Simulation summary

Q: What does PET-OMat-S (machine-learned potential) give for Ba2AuSb (space group P4/mmm, no. 123)?
A: The bulk modulus B_0 is 30 GPa.

Q: What does PET-MAD-S 1.6 (machine-learned potential) give for Au2ZnGeTe4 (space group I-42m, no. 121)?
A: The bulk modulus B_0 is 51 GPa.

Task: estimate the GFN1-xTB (tight binding) result for Ga5AlP4As2 (space group P3m1).
Answer: bulk modulus B_0 58 GPa

Q: What does PET-OMat-S (machine-learned potential) give for La2Mn2O3S2 (space group I4/mmm)?
A: The bulk modulus B_0 is 79 GPa.